Simulation summary

CdGa2Se4 (cadmium gallium selenide) in #82, at the lattice parameters of CdGa2S4 / PBEsol / mean distance to the nearest neighbour 2.397 Å / mean distance from the Se site to its 3 nearest neighbours 2.439 Å
CdGeN2 (cadmium germanium nitride) in #160, at the lattice parameters of ZnGeN2 / PBEsol / mean distance to the nearest neighbour 1.842 Å / mean distance from the Cd site to its 4 nearest neighbours 2.059 Å
MoW2 in #139, at the lattice parameters of NbW2 / PBEsol / mean distance to the nearest neighbour 2.762 Å / mean distance from the Mo site to its 8 nearest neighbours 2.762 Å
D022 TaGa3, at the lattice parameters of TaAl3 / PBEsol / mean distance to the nearest neighbour 2.707 Å / mean distance from the Ga site to its 12 nearest neighbours 2.810 Å
MgInAlO4 in #160, at the lattice parameters of CdInAlO4 / PBEsol / mean distance to the nearest neighbour 2.017 Å / mean distance from the Mg site to its 4 nearest neighbours 2.044 Å
Mg2Si (magnesium silicide) in #225, -2.25% equibiaxial strain in (001), other strain components zero / r2SCAN / mean distance to the nearest neighbour 2.699 Å / shortest distance from Si to its first shell of neighbours 2.699 Å / longest distance from Si to its first shell of neighbours 2.699 Å
MgPtSb in #216, at the lattice parameters of MgAgSb / PBEsol / mean distance to the nearest neighbour 2.803 Å / mean distance from the Pt site to its 8 nearest neighbours 2.803 Å
CuAl in Pm-3m, on the lattice of NiAl / PBEsol / mean distance to the nearest neighbour 2.479 Å / mean distance from the Cu site to its 8 nearest neighbours 2.479 Å
SrCu2Se2 in #139, at the lattice parameters of BaCu2Se2 / PBEsol / mean distance to the nearest neighbour 2.666 Å / mean distance from the Sr site to its 8 nearest neighbours 3.303 Å
CdCl2-type cadmium bromide, +2.4% equibiaxial strain in (0001), other strain components zero / rev-vdW-DF2 / mean distance to the nearest neighbour 2.826 Å / shortest distance from Cd to its first shell of neighbours 2.826 Å / longest distance from Cd to its first shell of neighbours 2.826 Å
CsCl-type MgPd in #221, +2% equibiaxial strain in (001), other strain components zero / r2SCAN / mean distance to the nearest neighbour 2.771 Å / shortest distance from Pd to its first shell of neighbours 2.771 Å / longest distance from Pd to its first shell of neighbours 2.771 Å
CaC2-type strontium carbide, +2% strain along the [110] axis, no transverse cell relaxation / r2SCAN / mean distance to the nearest neighbour 1.763 Å / shortest distance from Sr to its first shell of neighbours 2.778 Å / longest distance from Sr to its first shell of neighbours 3.026 Å
Hf2MoTiN4 in #139, at the lattice parameters of Hf2ZrTiN4 / PBEsol / mean distance to the nearest neighbour 2.201 Å / mean distance from the Mo site to its 6 nearest neighbours 2.247 Å
Ta2ZrC3 in I4/mmm, on the lattice of Hf2ZrC3 / PBEsol / mean distance to the nearest neighbour 2.275 Å / mean distance from the Ta site to its 6 nearest neighbours 2.305 Å
AlCu2 in #71, at the lattice parameters of NiCu2 / PBEsol / mean distance to the nearest neighbour 2.489 Å / mean distance from the Al site to its 12 nearest neighbours 2.493 Å
Al (aluminum), +1% equibiaxial strain in (110), other strain components zero / PBEsol / mean distance to the nearest neighbour 2.838 Å / shortest distance from Al to its first shell of neighbours 2.838 Å / longest distance from Al to its first shell of neighbours 2.866 Å